Simulation summary

LaPdIn5 in P4/mmm by r²SCAN => calculated E_g 0.0 eV
PdSiSe3 in C2/m by r²SCAN => volume 26 Å^3/atom
Bi13O20 in I23 by r²SCAN => mass density 9.17 g/cm^3, E_compound − E_competing phases 24 meV per atom, cohesion energy 3.87 eV atom⁻¹
HfZr2Fe9 in R-3m by r²SCAN => elongation of the Wulff shape 1, particle flatness (Wulff model) 1.02, area fraction of the dominant facet family in the Wulff shape 24 %, weighted surface energy of the Wulff shape 2.38 J m⁻², 5 nm particle formation energy 0.127 eV atom⁻¹, Wulff crystal sphericity 0.98
ThGe in Pnma by r²SCAN => total magnetic moment per atom 0.0 μB/atom
Ba3V2O8 (barium orthovanadate) in R-3m by r2SCAN+rVV10 => formation energy from the elements -3.2 eV atom⁻¹
HfZr2Ni in Cmcm by r²SCAN => mass density 8.89 g/cm^3, E_compound − E_competing phases 25 meV per atom, cohesion energy 5.84 eV atom⁻¹, DOS at the Fermi level 1.09 per eV per atom
PtC8S4F12 in P21/c, (11-1) surface by r2SCAN+D4 => surface energy per unit area 0.1 J m⁻²
Tb4Zn5Ge6 in Cmc21 by r²SCAN => shear modulus μ 43 GPa, Young's modulus of elasticity 110 GPa
Mn2VGe(110) in Fm-3m by r²SCAN (remark: on (110), N next to Mn and V, H to V) => DFT-r2SCAN reaction barrier for NH3 dissociation from the adsorbed molecular precursor 0.64 eV, r²SCAN transition state energy for dissociative chemisorption of NH3 -0.261 eV
AlGePo in R-3m, (0001) surface by r2SCAN+rVV10 => semi-local DFT electron affinity (EA) 3.85 eV, semilocal ionisation potential IP = E_vac − E_V 4.13 eV
Fe5Ni in Cmmm by r²SCAN => volume 12 Å^3/atom